Formula & Space group & Method & Result \\
\hline
Zn2Cu2Sc & P21/m & r2SCAN & EFG tensor eigenvalue V_zz for Sc 5.51 ×10²¹ V/m²; Sc quadrupolar asymmetry parameter η_Q 0.10; absolute value of eQV_zz/h at the scandium nucleus 29.3 MHz; highest-frequency Sc NQR line 6.28 MHz \\
Au7Cu5La & Imm2 & r2SCAN & EFG tensor eigenvalue V_zz for La 1.28 ×10²¹ V/m²; La quadrupolar asymmetry parameter η_Q 0.44; absolute value of eQV_zz/h at the lanthanum nucleus 6.38 MHz; highest-frequency La NQR line 1.34 MHz \\
CdP6N12H4 & Cmce & r2SCAN & EFG tensor eigenvalue V_zz for Cd -4.77 ×10²¹ V/m²; Cd quadrupolar asymmetry parameter η_Q 0.24; EFG tensor eigenvalue V_zz for H 3.33 ×10²¹ V/m²; H quadrupolar asymmetry parameter η_Q 0.18; absolute value of eQV_zz/h at the hydrogen nucleus 0.230 MHz; highest-frequency H NQR line 0.183 MHz \\
Bi3CeK3S8 & R-3m & r2SCAN+rVV10 & EFG tensor eigenvalue V_zz for Bi -4.29 ×10²¹ V/m²; Bi quadrupolar asymmetry parameter η_Q 0.75; absolute value of eQV_zz/h at the bismuth nucleus 43.7 MHz; highest-frequency Bi NQR line 6.95 MHz \\
Zn3Pt2Sc & P6/mmm & r2SCAN & EFG tensor eigenvalue V_zz for Sc 8.18 ×10²¹ V/m²; Sc quadrupolar asymmetry parameter η_Q 0.00; absolute value of eQV_zz/h at the scandium nucleus 43.5 MHz; highest-frequency Sc NQR line 9.32 MHz; EFG tensor eigenvalue V_zz for Zn 8.67 ×10²¹ V/m²; Zn quadrupolar asymmetry parameter η_Q 0.53 \\
Fe2Zn5 & P4/mbm & r2SCAN & EFG tensor eigenvalue V_zz for Fe -6.22 ×10²¹ V/m²; Fe quadrupolar asymmetry parameter η_Q 0.18 \\
Zr2GeAs3 & P-4m2 & r2SCAN & EFG tensor eigenvalue V_zz for Zr -1.53 ×10²¹ V/m²; Zr quadrupolar asymmetry parameter η_Q 0.37; absolute value of eQV_zz/h at the zirconium nucleus 6.50 MHz; highest-frequency Zr NQR line 1.90 MHz; EFG tensor eigenvalue V_zz for Ge -20.5 ×10²¹ V/m²; Ge quadrupolar asymmetry parameter η_Q 0.00 \\
Mn3FeSn2(PO4)6 & P1 & r2SCAN+U & EFG tensor eigenvalue V_zz for Fe 2.94 ×10²¹ V/m²; Fe quadrupolar asymmetry parameter η_Q 0.09 \\